When the gas-phase dissociation C6H5Br → C6H4Br (SMILES Brc1[c]cccc1) + H (parent molecule: bromobenzene) is calculated with PBE0-D3(BJ)//ωB97X-D3(BJ) (remark: not checked against measurements), the BDE at 0 K is 4.71 eV.

When the gas-phase dissociation GeMe(CF3) → Ge(CF3) + CH3 is calculated with PBE0-D3(BJ)//ωB97X-D3(BJ) (remark: not checked against measurements), the BDE at 0 K is 2.77 eV.